Q: What does WC give for tetragonal Cu5Ag3 (I4/mmm)?
A: The ΔH_f is 0.1 eV/atom.

Task: estimate the DFT-LDA result for rock-salt rubidium hydride (Fm-3m).
Answer: ΔH_f -0.4 eV/atom
In the lab, it shows a formation enthalpy of -13 kcal/mol, or -0.282 eV/atom (rock-salt).

Q: What does GGA-PBEsol give for cubic ordered Sn0.75Ge0.25Te (Pm-3m)?
A: The ΔH_f is -0.2 eV/atom.

Task: estimate the GGA-PBE result for hexagonal germanium dioxide (P6_322).
Answer: ΔH_f -1.6 eV/atom
In the lab, GeO2 (phase not stated) shows a formation enthalpy of -580 kJ/mol, or -2.004 eV/atom (298 K).

Task: estimate the r²SCAN result for trigonal MoSi4C5 (P3m1).
Answer: ΔH_f -0.1 eV/atom

Q: What does r²SCAN+D3(BJ) give for monoclinic ordered Hf0.75Zr0.25Te1.25Se0.75 (Cm)?
A: The ΔH_f is -1.2 eV/atom.

Task: estimate the r²SCAN result for HfZrTi2Ge4Si4 (C222).
Answer: ΔH_f -0.4 eV/atom

Q: What does DFT-LDA give for trigonal Mg2ZnO3 (P-3m1)?
A: The ΔH_f is -2.6 eV/atom.

Task: estimate the SevenNet-l3i5+D3(BJ) (machine-learned potential) result for monoclinic La4ScAlLu2O12 (Cm).
Answer: ΔH_f -3.5 eV/atom

Task: estimate the DFT-LDA result for monoclinic HfTa2MoW2C6 (Pm) (remark: doubtful: it includes the strain energy of another functional's geometry).
Answer: ΔH_f -0.3 eV/atom

Task: estimate the MACE-MPA-0 (machine-learned potential) result for tetragonal thallium gallium telluride (I4/mcm).
Answer: ΔH_f -0.4 eV/atom

Task: estimate the r²SCAN+D4 result for a nanosheet of tetragonal lithium hydroxide (P4/nmm) (1 monolayer) (remark: doubtful: it includes the strain energy of another functional's geometry).
Answer: ΔH_f -1.7 eV/atom